With HSE06, we obtain for Co substituting for Ni in Ca3PtPd2Ni6 (space group C2/m) (1 in 18) a D(E) averaged from about 0.4 eV below to about 0.4 eV above EF of 0.270 states/eV per atom, a spin polarisation of the electronic states near the Fermi level of -20.81 %, a M_tot per cell of 11.35 Bohr magnetons and a max. atomic spin moment ms of 2.160 Bohr magnetons.